DFT results

Ga2 Se1 Y2 (R-3m, #166) (-3% biaxial strain in the (0001) plane) was studied in PBEsol, where its N(E) within ~0.2 eV of EF equals 0.235 states/eV per atom, its energy difference ΔE with respect to the unstrained lattice equals 22.94 meV per atom and its avg. in-plane stress (+ = tension) equals -5.794 GPa.

Within PET-MAD-S 1.6 (machine-learned potential), Ba1 K1 P1 (F-43m, #216) (-2.4% biaxial strain in the (110) plane) is found to have a V/N of 36 Å^3/atom.

Within PET-MAD-S 1.6+D3(BJ) (machine-learned potential), C2H12Ga2N2 (P21/c, #14) is found to have a V/N of 9 Å^3/atom.

Within PBEsol, Al1 Ba1 Ir1 O6 (P-31c, #163) is found to have a V/N of 14 Å^3/atom.

Nb1 S2 (P-6m2, #187) (at 3 GPa) was studied in rev-vdW-DF2, where its N(E) within ~0.2 eV of EF equals 0.900 states/eV per atom and its mean Fermi velocity ⟨vF⟩ equals 2.601 10⁵ m/s.

Within r2SCAN, Cu1 Mg1 Ru1 Zn1 (Pmmm, #47) (+3.6% biaxial strain in the (001) plane) is found to have an a-axis length of 3.510 angstrom, a unit-cell parameter b of 4.130 angstrom, a length of lattice vector c of 3.930 angstrom, a ρ of 7.412 g/cc, a mean nearest-neighbour distance of 2.635 angstrom and a shortest Zn–X distance (X in the first shell) of 2.635 angstrom.

Cu1 Fe2 Sc1 Zr2 (I4mm, #107) (+2.4% biaxial strain in the (110) plane) was studied in PET-OMAD-S (machine-learned potential), where its energy difference ΔE with respect to the unstrained lattice equals 12.35 meV per atom and its avg. in-plane stress (+ = tension) equals 5.204 GPa.

Within r2SCAN+D4, B3 N2 P2 Sb1 (P3m1, #156) is found to have a N(E) within ~0.2 eV of EF of 0.118 states/eV per atom.

Within HSE06, Al1 Mn1 (Pm-3m, #221) is found to have a net magnetic moment μ of 1.8 μB/atom.

Ba1 Ga2 Ir1 (P63/mmc, #194) was studied in PBEsol, where its formation energy equals -0.5 eV/atom.

Within rev-vdW-DF2, Se1 Te1 W1 (Cm, #8) is found to have a V/N of 24 Å^3/atom.

Within PBEsol, Co2 Pd1 Si5 Ti1 (P3m1, #156) is found to have a formation energy of -0.5 eV/atom.

As2 P1 Sb1 Si2 Zn2 (C2, #5) was studied in PBEsol, where its hole eff. mass (directional harmonic avg.) equals 0.154 m0.

hexagonal La2O3 (+2.4% shear strain between [0001] and [1-100]) was studied in PBEsol (remark: doubtful), where its electron effective mass equals 1.28 m0.

Within r2SCAN, VCrFe4 (F-43m) (remark: doubtful) is found to have a N(E) within ~0.2 eV of EF of 0.335 states/eV per atom, a spin polarization near the Fermi level of 31.75 %, an arithmetic mean of the Voigt and Reuss shear moduli of 94.70 GPa, an isotropic Young's modulus in the Voigt–Reuss–Hill (VRH) scheme of 233.5 GPa, a stiffness matrix element C11 of 264.0 GPa and a stiffness matrix element C12 of 86.36 GPa.

ZnS2C2Se6F6 (R-3) (at 6 GPa) was studied in r2SCAN+D3(BJ), where its V/N equals 16 Å^3/atom.

Within r2SCAN+D3(BJ)-ATM, C20H12N4S4 (C2/c, #15) is found to have a formation energy of 0.0 eV/atom.

Within PET-OMat-S (machine-learned potential), Si2CN4 (Aea2) is found to have a formation energy of -0.7 eV/atom.

Mn1 Ni5 Pt4 (P4/m, #83) was studied in PBEsol (remark: doubtful), where its N(E) within ~0.2 eV of EF equals 1.825 states/eV per atom and its spin polarization near the Fermi level equals -24.03 %.

Ba2 Ge1 O6 Zr1 (P4/mmm, #123) (P4/mmm order with 67% unlike pairs) was studied in MACE-MPA-0 (machine-learned potential), where its ΔE relative to the Fm-3m configuration equals 26.13 meV per atom.

Cs4 Cu1 K1 O2 Te1 (P4/mmm, #123) was studied in HSE06, where its electron effective mass equals 0.44 m0.

Within r2SCAN+D3(BJ), Hf2 Re1 S3 Se3 (Cm, #8) (+0.5% biaxial strain in the (001) plane) is found to have a d_max from S to its first coordination shell of 2.604 angstrom and an out-of-plane strain normal to (001) of -0.174 %.

Within PBEsol, Ca3PbSe4 (P4/mmm) is found to have a Debye characteristic temperature from elastic data of 278.3 K.

Within WC, Ni5 Sn1 (Cmmm, #65) is found to have a N(E) within ~0.2 eV of EF of 1.432 states/eV per atom.

La1 Nb1 O6 Zr1 (P-31c, #163) (on the lattice of LaTiNbO6) was studied in WC, where its calculated E_gap equals 3.8 eV.

Within PBEsol, C2 Ca1 Co1 Fe1 (I-4m2, #119) (remark: without LO-TO splitting) is found to have a highest phonon wavenumber at q = 0 (without LO–TO splitting) of 606 cm⁻¹.

Hf2 Se7 Te1 Zr2 (Cm, #8) was studied in rVV10, where its V/N equals 27 Å^3/atom.

SiCl2F3I (Cmce) (at 1 GPa) was studied in HSE06+D3(BJ), where its electron effective mass equals 1.35 m0.

Within PBEsol, Al6 As5 Sb1 (P3m1, #156) (remark: without LO-TO splitting) is found to have a highest phonon wavenumber at q = 0 (without LO–TO splitting) of 381 cm⁻¹.

Within HSE06, Co1 O6 W1 Y2 (R-3, #148) (no spin) (remark: doubtful: it includes the strain energy of another functional's geometry) is found to have an energy relative to the ferromagnetically initialized state of 1969 meV per Co atom.

La3 O1 (P6322, #182) was studied in r2SCAN, where its stiffness matrix element C33 equals 72.73 GPa, its stiffness matrix element C44 equals 16.28 GPa, its VRH Poisson's ratio equals 0.338, its speed of sound (longitudinal, polycrystalline) equals 3.312 km s⁻¹, its polycrystalline shear wave velocity equals 1.640 km s⁻¹ and its Debye characteristic temperature from elastic data equals 180.7 K.

SrCuO2 (Cmcm) (-3.6% uniaxial strain along [001]) was studied in HSE06, where its N(E) within ~0.2 eV of EF equals 0.107 states/eV per atom.